We ran r²SCAN on r²SCAN+rVV10 geometries on a surface Cl atom (bonded to Si of the adsorbate; 3.0 Å above the adsorbate-free surface's top heavy atom) beside reacted Si2H6 (split into SiH3 (on Si) and ClH3Si (with Cl from the slab, with no bond to the surface)) on Si(111), with one Cl on each top Si atom (coverage 0.87 per nm²) (remark: other products may be lower) and found that its ground-state Bader charge of Cl is -0.76 e and its Bader charge of Cl with the core hole (hole charge included) is 0.04 e. We ran PBEsol on r²SCAN geometries on interstitial Zn in NbB2 (space group P6/mmm) (remark: not checked against measurements; it pushes an atom of B off its site) and found that its heat of solution of Zn from bulk zinc is 7.54 eV. We ran r²SCAN on HSE06 geometries on Re on Ti's site in rutile TiO2 (space group P42/mnm) (charge 0, spin 3/2, about D2h symmetry, nucleus: Ti with 6 O at 1.92 to 2.00 Å, 2.99 Å from the atom with the most spin, mean of 2 alike) (remark: hardly checked against measurements for such a metal; much of the isotropic part may be the PAW potential's error; the orbital term is left out, and may be large; in a test radical the isotropic part was over 25% off the all-electron value) and found that its ⁴⁷Ti isotropic hyperfine coupling constant is -2.58 MHz. When a Si atom (bonded to 4 N at 1.70 to 1.75 Å; 2.8 Å from the defect's centre; 6.2 Å into the amorphous Si3N4 from the other interface) at interstitial Si (charge +2; 6.8 Å into the amorphous Si3N4 from the interface) in a stack of layer of SiO2 on top of Si3N4 is calculated with HSE06 hybrid DFT (remark: one small model of the interface; includes a wider rearrangement of the stack; a bond of the stack has broken), the IAO partial charge on Si in the ground state is 1.46 e.